| formula | symmetry | case | theory | tensile surface stress averaged over directions [N/m] |
|---|---|---|---|---|
| Y$_{5}$Ge$_{3}$C(0001) surface | P6$_{3}$/mcm, no. 193 | a half layer of Y$_{2}$C termination above Y$_{3}$Ge$_{3}$ | DFT (r2SCAN) | -0.5 |
| DyNi2Ge2 | I4/mmm | (101) surface, ending in half a plane of Dy over Ni | DFT (r2SCAN) | 0.8 |
| Ba2Au3 | Cmcm | (021) surface, ending in BaAu over Au | DFT (r2SCAN) | 0.1 |
| PbTe3 | P4/mmm | (110) surface, ending in PbTe3 over PbTe3 | r2SCAN+rVV10 | 0.4 |
| Ho$_{3}$Co$_{2}$Ge$_{3}$(100) surface | Cmcm, no. 63 | Ho$_{3}$Co$_{2}$Ge$_{3}$ termination above Ho$_{3}$Co$_{2}$Ge$_{3}$ | DFT (r2SCAN) | 1.3 |
| NiAs-type CrTe(0001) surface | P6$_{3}$/mmc, no. 194 | a half layer of Te termination above Cr | DFT (r2SCAN) | 0.5 |
| SrCo$_{2}$(PO$_{4}$)$_{2}$(001) surface | P$\bar{1}$, no. 2 | Sr termination above O | r2SCAN+U | -0.1 |
| CsCl-type MgAu(110) surface | - | MgAu termination above MgAu | DFT (r2SCAN) | 1.5 |
| Fe$_{3}$Rh$_{4}$Zn(0001) surface | R$\bar{3}$m, no. 166 | a half layer of Zn termination above Rh | DFT (r2SCAN) | 1.6 |
| GeF$_{2}$(001) surface | P2$_{1}$2$_{1}$2$_{1}$, no. 19 | F termination above Ge | r2SCAN+rVV10 | 0.1 |
| CaSnP(100) surface | P4/nmm, no. 129 | CaSnP termination above CaSnP | r2SCAN+rVV10 | 0.5 |
| LaSe$_{2}$(100) surface | P4/nmm, no. 129 | LaSe$_{2}$ termination above LaSe$_{2}$ | r2SCAN+rVV10 | 0.4 |
| TiTaC$_{2}$(100) surface | P4/mmm, no. 123 | a half layer of TaC termination above TiC | DFT (r2SCAN) | 1.0 |
| Tb$_{2}$Ni$_{2}$Zn(011) surface | Immm, no. 71 | Tb termination above Ni | DFT (r2SCAN) | 1.7 |
| CsSCN | Pnma | (100) surface, ending in S over CsC | r2SCAN+rVV10 | 0.1 |
| Ca$_{10}$Bi$_{4}$O$_{3}$(103) surface | I4/mmm, no. 139 | a half layer of Ca termination above CaO | r2SCAN+rVV10 | 1.0 |